Simulation summary

When a native calcium interstitial in orthorhombic CaP4O11 in #64 is calculated with HSE (remark: further charges may be stable), the trap level Et − Ev (2+/0) is 4.12 eV and the trap depth Ec − Et (2+/0) is 3.28 eV.
When Cl on Te's site next to Cl on Te's site in ZnTe in F-43m is calculated with HSE (remark: the host may rearrange around Cl_Te–Cl_Te(-2)), the total magnetisation (charge state -2) is 0 Bohr magnetons.
Experiment gives Mg (P63/mmc) a work function of 3.62 eV (polycrystal, photoelectric effect). When a (10-10) slab of hcp elemental magnesium (Mg termination above Mg) is calculated with r²SCAN, the work function φ is 3.68 eV.
We ran r2SCAN+rVV10 with HSE06 band edges on a vanadium dopant on an aluminum site in monoclinic Ba2CaAl2P4 in #12 (under the most favorable growth conditions for the defect) and found that its E_form (EF at midgap) is 0.76 eV.